{"formula": "rhombohedral InSiP", "sg": "No. 160", "xc": "BLYP", "cell volume per atom [Å^3/atom]": 25.6}
{"formula": "trigonal MoMn₂S₂Se₄", "sg": "No. 156", "xc": "HSEsol", "calculated VBM–CBM gap [eV]": 0.00}
{"formula": "CdSiBr6", "sg": "R-3", "xc": "r2SCAN", "remark": "doubtful", "hole effective mass (harmonic mean over directions) [m_e]": 1.415}
{"formula": "WCo", "sg": "Pmma", "xc": "PBEsol", "formation energy per atom [eV per atom]": 0.01}
{"formula": "tetragonal Cr₄Mo₂NbZrC₄", "sg": "No. 107", "case": "at 5 GPa", "xc": "r2SCAN", "cell volume per atom [Å^3/atom]": 11.3}
{"formula": "tetragonal NiCo₂Ir₁₂", "sg": "No. 87", "case": "+1.6% biaxial strain in the (001) plane, other dimensions held", "xc": "PBEsol", "density of states within about 0.4 eV of the Fermi energy [states/eV per atom]": 1.174, "electron spin polarization in an energy window around E_F [%]": -3.08, "largest local spin magnetic moment μ_spin [Bohr magnetons]": 1.335, "E_strained − E_unstrained [meV per atom]": 16.33, "average in-plane stress (tensile positive) [GPa]": 11.81}
{"formula": "tetragonal NiCoP", "sg": "No. 129", "case": "-3% biaxial strain in the (100) plane", "xc": "OFR2", "E_strained − E_unstrained [meV per atom]": 25.30, "average in-plane stress (tensile positive) [GPa]": -13.23}
{"formula": "triclinic C₂H₁₈CdN₂O₁₂S₂", "sg": "No. 2", "case": "+1.6% biaxial strain in the (001) plane", "xc": "DD-RSH-CAM", "calculated direct gap E_g,dir [eV]": 9.943}